According to DFT-r2SCAN, an In atom (bonded to 5 O at 2.09 to 2.19 Å) in a-InGaZnO<sub>4</sub> (cooling rate 3 K/ps) (sample 8, generated by quenching, no defect introduced) (remark: such values missed their lab check, which had only other elements; a learned potential made the glass; the sign means little, as η is near 1) has a C_Q(¹¹⁵In) of 159 MHz and a quadrupolar asymmetry parameter η<sub>Q</sub> of 0.90.